Computed values

Compound; Space group; Case; Method; Remark; IP [eV]
manganese tetraphosphide(110) slab; No. 9; P-terminated, with P, P, P and MnP2 beneath, from the bulk band edges; r2SCAN; -; 5.25
YTi2O5(111) slab; No. 59; O-terminated, with O, O and TiO beneath, from the bulk band edges; r2SCAN; -; 3.12
GdMoO4Cl(110) slab; No. 12; Cl-terminated, with O beneath, from the bulk band edges; r2SCAN; -; 8.58
yttrium gallium garnet (YGG); -; (110) face, terminated by a half layer of Ga, with O beneath, from the bulk band edges; r2SCAN; -; 7.20
tetragonal LaVO4; I41/amd; (101) surface, ending in La over 2 O, from the bulk band edges; r2SCAN; -; 5.56
AgCdInS3(010) slab; No. 8; AgCdInS3-terminated, with AgCdInS3 beneath, from the bulk band edges; HSE06; -; 6.08
Cd3ZnO4(010) slab; No. 31; O-terminated, with CdZnO beneath, from the bulk band edges; r2SCAN; -; 6.06
Na3Al(HPO4)(PO4)(OH); C2/m; (100) surface, ending in half a plane of Na over 2 O, from the bulk band edges; HSE06; -; 7.13
Ba2Al6O11(001) slab; No. 58; terminated by 2 O (out of AlO4), with 2 Al beneath, from the bulk band edges; r2SCAN; -; 6.46
SbAs3Se6(10-1) slab; No. 11; Se-terminated, with Sb, Se and AsSe beneath, from the bulk band edges; HSE06; -; 5.16
Ba2In5P5(102) slab; No. 62; terminated by 2 In, with 2 P beneath, from the bulk band edges; HSE06; -; 3.63
α-LaS2; P21/c; (100) surface, ending in S over La, from the bulk band edges; HSE06; -; 5.98
CF-type calcium monoaluminate(100) slab; -; Ca-terminated, with O beneath, from the bulk band edges; r2SCAN; -; 4.95
SrCaLaBiO6(010) slab; No. 7; O-terminated, with O and LaO beneath, from the bulk band edges; r2SCAN; -; 6.34
CaB2O(OH)6·2H2O(001) slab; No. 2; H-terminated, with OH beneath, from the bulk band edges; r2SCAN+rVV10; -; 6.39
bismuth oxysulphide(010) slab; No. 58; terminated by a half layer of S, with Bi beneath, from the bulk band edges; r2SCAN; -; 5.68
Na3AlP2(110) slab; No. 72; terminated by a half layer of Na, with Na beneath, from the bulk band edges; HSE06; -; 2.74
Cu3TaTe3Se(0001) slab; No. 160; Ta-terminated, with 3 Te beneath, from the bulk band edges; HSE06; -; 4.01
C18H6Ca3O12(0001) slab; No. 148; Ca-terminated, with 3 O beneath, from the bulk band edges; HSE06; -; 8.36
CoAs2O6(10-11) slab; No. 162; terminated by a half layer of Co, with O beneath, from the bulk band edges; r2SCAN+U; -; 8.32
RbNaO(001) slab; No. 129; Rb-terminated, with O beneath, from the bulk band edges; HSE06; The ionisation energy lies outside the usual range, so it may be wrong; 2.10
TaMoO4(010) slab; No. 65; O-terminated, with TaMoO2 beneath, from the bulk band edges; HSE06; -; 5.36
Mg2HgCdSe4(001) slab; No. 121; terminated by Cd (out of HgCd), with 2 Se beneath, from the bulk band edges; r2SCAN+rVV10; -; 5.98
Ag2GaAlTe4; I-4; (101) surface, ending in Ag over Te, Ag, Te and Ga, from the bulk band edges; r2SCAN+rVV10; -; 5.13
Ti3Ni4Sb4(110) slab; No. 121; Ni-terminated, with Ti2Sb2 beneath, from the bulk band edges; HSE06; -; 4.63
Cu2Ga2Se3S(110) slab; No. 5; S-terminated, with Ga beneath, from the bulk band edges; HSE06; -; 5.85
Zn2BeO3(100) slab; No. 44; Zn2BeO3-terminated, with Zn2BeO3 beneath, from the bulk band edges; r2SCAN; -; 6.12
La7GdO12(101) slab; No. 24; La3GdO6-terminated, with O beneath, from the bulk band edges; HSE06; -; 5.23
BaCu2SnSe4; Ama2; (011) surface, ending in Se over Ba2Se2, from the bulk band edges; HSE06; -; 4.79
chalcopyrite CuBSe2(102) slab; No. 122; Se-terminated, with Cu2B2Se2 beneath, from the bulk band edges; r2SCAN; -; 5.02
NaCuZr2F11(001) slab; No. 2; terminated by a half layer of Na, with F beneath, from the bulk band edges; r2SCAN; -; 7.30
Cs2Cu3ZrF12(0001) slab; No. 166; Cs-terminated, with 3 F beneath, from the bulk band edges; HSE06; -; 8.02